Calculated properties

## Sc<sub>2</sub>HfInB<sub>4</sub> in P-6m2, No. 187
r2SCAN meta-GGA results
net magnetic moment: 0.00 μB per atom

## Na<sub>3</sub>CuTa<sub>4</sub>O<sub>12</sub> in P4<sub>2</sub>/nmc, No. 137
HSE06 hybrid DFT results
calculated band gap: 2.16 eV

## trigonal Ti<sub>3</sub>O(0001) grown on cubic GaSb(111)A
r2SCAN+rVV10 results
shortest distance across: 2.61 Å
interface dipole: 0.909 eV

## cubic TbHg(110) grown on cubic LiBr(100)
r2SCAN+rVV10 results
shortest distance across: 3.03 Å
interface dipole: 0.738 eV